{"formula": "Ga3InAs2Sb2", "sg": "Fmm2", "xc": "DFT (PBE)", "aggregate compressional wave velocity VP [km s⁻¹]": 4.082, "polycrystalline transverse sound velocity [km s⁻¹]": 2.365, "Debye temperature (elastic) [K]": 256.6}
{"formula": "Sr2ZrSnO6", "sg": "Fm-3m", "xc": "rigid-ion Morse (force field)", "aggregate compressional wave velocity VP [km s⁻¹]": 7.144, "polycrystalline transverse sound velocity [km s⁻¹]": 4.064, "Debye temperature (elastic) [K]": 559.1}